Calculated properties

| Crystal | Space group | Theory | Result |
|---|---|---|---|
| Rb$_{3}$Bi$_{3}$SnS$_{8}$ (rubidium bismuth tin sulfide) | No. 166 | r²SCAN+rVV10 | normalized first moment of the occupied Sn 5s projected density of states about the VBM -7.59 eV; number of 5p electrons per tin atom in filled states 2.0; number of 3p electrons per sulfur atom in filled states 4.8; normalized first moment of the occupied S 3p projected density of states about the VBM -1.86 eV |
| Cs$_{2}$SiTe$_{4}$ | No. 12 | r²SCAN+rVV10 | normalized first moment of the occupied Te 5p projected density of states about the VBM -1.72 eV |
| CsCaGaS$_{3}$ (cesium calcium gallium sulfide) | No. 63 | r²SCAN+rVV10 | normalized first moment of the occupied S 3p projected density of states about the VBM -1.59 eV |
| Ba2CeCdS5 | Cmc21 | r²SCAN+rVV10 | normalized first moment of the occupied Cd 4d projected density of states about the VBM -7.42 eV; number of 3p electrons per sulfur atom in filled states 5.0; normalized first moment of the occupied S 3p projected density of states about the VBM -1.42 eV |